According to r2SCAN+rVV10, fluorinated α-Al₂O₃ (0001) surface, bridging F density 15.3 nm⁻², following replacement of 2.9 O nm⁻² at 2 F per O (1.37 nm² cell) (remark: a rebuilt layer, which a real surface needn't reach) has a shift of the vacuum level from the unmodified surface (against the potential deep in the slab) of 1.02 eV. According to RPBE//r2SCAN+rVV10, the dimer-reconstructed Si(100)-(2×1) surface, each dimer atom capped by one H, after uptake of 2.5 HF nm⁻² (1.18 nm² cell) (remark: a rebuilt layer, which a real surface needn't reach; r2SCAN+rVV10 missed its lab check on level shifts) has a shift of the vacuum level from the unmodified surface (against the potential deep in the slab) of 0.30 eV. At the RPBE//r2SCAN+rVV10 level, Si₀.₅Ge₀.₅(100)-(2×1), one H per dimer atom, with 4.9 H per nm² then replaced by I (1.23 nm² cell) (remark: one random arrangement of the alloy; r2SCAN+rVV10 missed its lab check on level shifts) shows a shift of the vacuum level from the unmodified surface (against the potential deep in the slab) of 0.66 eV. At the rev-vdW-DF2//r2SCAN+rVV10 level, the initially clean, siloxane-terminated α-quartz SiO₂(0001) surface after adsorption of 0.7 HF molecules per nm² (1.44 nm² cell) (remark: a rebuilt layer, which a real surface needn't reach) shows a shift of the vacuum level from the unmodified surface (against the potential deep in the slab) of -0.03 eV. According to HSE06//r2SCAN+rVV10, hydroxyl-terminated monoclinic-phase HfO₂(1̄11) carrying 2.3 singly coordinated and 2.3 bridging OH groups per nm², after 1.5 OH groups per nm² were each replaced by one Br (1.31 nm² cell) has a shift of the vacuum level from the unmodified surface (against the potential deep in the slab) of 0.20 eV. According to r2SCAN+rVV10, 1L-MoS₂ after adsorption of 2.9 O/nm² (1.40 nm² cell) (remark: this coverage is unstable against its neighbours, or a lower structure was missed) has a shift of the vacuum level from the unmodified surface (against the potential deep in the slab) of 1.03 eV. According to rev-vdW-DF2//r2SCAN+rVV10, β-Si₃N₄(101̄0) with 0.8 HF/nm² adsorbed on the bare surface (1.32 nm² cell) (remark: a rebuilt layer, which a real surface needn't reach) has a shift of the vacuum level from the unmodified surface (against the potential deep in the slab) of -0.09 eV. At the HSE06//r2SCAN+rVV10 level, initially bare AlN(10-10), after replacing 4.3 N per nm² by 3 Br each (0.93 nm² cell) (remark: a rebuilt layer, which a real surface needn't reach) shows a shift of the vacuum level from the unmodified surface (against the potential deep in the slab) of 2.69 eV. At the r2SCAN+rVV10 level, the GaAs(110) surface carrying 3.0 adsorbed chlorine atoms per nm², with no adsorbates beforehand (1.35 nm² cell) (remark: a rebuilt layer, which a real surface needn't reach; this method missed its lab check on level shifts) shows a shift of the vacuum level from the unmodified surface (against the potential deep in the slab) of 0.62 eV. At the RPBE//r2SCAN+rVV10 level, originally unterminated anatase TiO₂(101) in which 1.7 oxygen atoms per nm² have each been exchanged for 2 fluorine (1.16 nm² cell) shows a shift of the vacuum level from the unmodified surface (against the potential deep in the slab) of 0.71 eV. At the rev-vdW-DF2//r2SCAN+rVV10 level, an otherwise bare In₂O₃(111) slab in the bixbyite structure carrying 3.4 adsorbed HF per nm² (1.78 nm² cell) (remark: a rebuilt layer, which a real surface needn't reach) shows a shift of the vacuum level from the unmodified surface (against the potential deep in the slab) of 0.00 eV. According to rev-vdW-DF2//r2SCAN+rVV10, initially bare m-ZrO₂(1̄11) after adsorption of 1.5 HF/nm² (1.33 nm² cell) has a shift of the vacuum level from the unmodified surface (against the potential deep in the slab) of -0.22 eV. According to rev-vdW-DF2//r2SCAN+rVV10, (0001)-oriented GaN with OH (θ = 0.75) and H₂O (θ = 0.25) preadsorbed on separate top Ga atoms, plus HF adsorbed at an areal density of 3.8 × 10¹⁴ cm⁻² (1.05 nm² cell) (remark: a rebuilt layer, which a real surface needn't reach; the polar slab has an unscreened field; the starting surface has a lower form) has a shift of the vacuum level from the unmodified surface (against the potential deep in the slab) of 0.67 eV. At the HSE06//r2SCAN+rVV10 level, initially bare amorphous InGaZnO4, after adsorbing 12.0 HCl per nm² (1.16 nm² cell) (remark: a rebuilt layer, which a real surface needn't reach; one patch of a glass that a learned potential made) shows a shift of the vacuum level from the unmodified surface (against the potential deep in the slab) of 0.47 eV. According to RPBE//r2SCAN+rVV10, diamond (100) surface, initially bare with (2×1) symmetric dimers, with 23.7 × 10¹⁴ F atoms/cm² adsorbed (1.01 nm² cell) (remark: a rebuilt layer, which a real surface needn't reach; r2SCAN+rVV10 missed its lab check on level shifts; r2SCAN+rVV10's magnetism here may be an artefact) has a shift of the vacuum level from the unmodified surface (against the potential deep in the slab) of 1.60 eV. According to RPBE//r2SCAN+rVV10, 4H-SiC(0001), with one H on each top Si atom, after adsorbing 4.1 HCl per nm² (0.98 nm² cell) (remark: a rebuilt layer, which a real surface needn't reach; on the hexagonally stacked one of this polytype's two terraces; r2SCAN+rVV10 missed its lab check on level shifts) has a shift of the vacuum level from the unmodified surface (against the potential deep in the slab) of 0.46 eV. At the RPBE//r2SCAN+rVV10 level, hydroxylated bixbyite Y₂O₃(111) [3.1 bridging OH nm⁻², 0.5 OH nm⁻² → Cl] (1.94 nm² cell) shows a shift of the vacuum level from the unmodified surface (against the potential deep in the slab) of 0.33 eV. According to RPBE//r2SCAN+rVV10, fluorinated MgO(111), with 13.1 bridging F per nm², after replacing 2.2 O per nm² by 2 F each (0.92 nm² cell) (remark: a rebuilt layer, which a real surface needn't reach) has a shift of the vacuum level from the unmodified surface (against the potential deep in the slab) of -1.36 eV. According to RPBE//r2SCAN+rVV10, a rearranged form of bare β-Ga2O3(010), after adsorbing 0.7 HBr per nm² (1.37 nm² cell) has a shift of the vacuum level from the unmodified surface (against the potential deep in the slab) of -0.27 eV. According to r2SCAN+rVV10, HCl/Ge(100) at a coverage of 0.8 HCl per nm², starting from the clean p(2×2) buckled-dimer surface (1.28 nm² cell) (remark: this method missed its lab check on level shifts) has a shift of the vacuum level from the unmodified surface (against the potential deep in the slab) of 0.28 eV. According to RPBE//r2SCAN+rVV10, the initially bare InP(110) surface at HCl coverage of 8.2 nm⁻² (1.47 nm² cell) (remark: a rebuilt layer, which a real surface needn't reach; r2SCAN+rVV10 missed its lab check on level shifts) has a shift of the vacuum level from the unmodified surface (against the potential deep in the slab) of 0.84 eV.